Computed values

BiIMgSr [R-3m, no. 166] by r²SCAN+rVV10 -> d_NN(Mg–Bi) 2.93 Å, d_NN(Sr–I) 3.28 Å
alpha-CoNaO₄P by r²SCAN+U -> d_NN(P–O) 1.53 Å, d_NN(Co–O) 1.99 Å, d_NN(Na–O) 2.28 Å
CaO₆Sr₂Ta [P2₁/c, no. 14] by r2SCAN meta-GGA -> d_NN(Ta–O) 1.99 Å, d_NN(Ca–O) 2.30 Å, d_NN(Sr–O) 2.50 Å
SrPd4As6 [C2/c] by r2SCAN meta-GGA -> shortest As–As distance 2.42 Å, d_NN(Pd–As) 2.44 Å, d_NN(Sr–Pd) 2.95 Å
Ag₃Br₂F₆Mn [C2/m, no. 12] by r²SCAN+U -> d_NN(Mn–F) 1.81 Å, d_NN(Ag–F) 2.46 Å, d_NN(Ag–Br) 2.58 Å
CFe₂Ge₂ScZr [Cm, no. 8] by r2SCAN meta-GGA -> d_NN(Fe–C) 1.85 Å, d_NN(Fe–Ge) 2.39 Å, d_NN(Zr–C) 2.39 Å, d_NN(Sc–C) 2.43 Å
Co₃Fe₃Ga₆Zr [P-1, no. 2] by r2SCAN meta-GGA -> d_NN(Fe–Co) 2.46 Å, shortest Co–Co distance 2.48 Å, d_NN(Co–Ga) 2.50 Å, d_NN(Zr–Ga) 2.85 Å
AsCoIn [Pmn2₁, no. 31] by r2SCAN meta-GGA -> d_NN(Co–As) 2.23 Å, d_NN(Co–In) 2.57 Å
Ag₅BiF₈ [I-4, no. 82] by r2SCAN meta-GGA -> d_NN(Bi–F) 2.33 Å, d_NN(Ag–F) 2.38 Å
FeGeNb₄ [P4/mcc, no. 124] by r2SCAN meta-GGA -> shortest Fe–Fe distance 2.52 Å, shortest Ge–Ge distance 2.52 Å, d_NN(Nb–Fe) 2.61 Å
Sc2CoPd [P4/mmm] by r2SCAN meta-GGA -> d_NN(Sc–Co) 2.80 Å, d_NN(Sc–Pd) 2.80 Å
CuKO₄P [P2₁, no. 4] by r2SCAN meta-GGA -> d_NN(P–O) 1.51 Å, d_NN(Cu–O) 1.90 Å, d_NN(K–O) 2.64 Å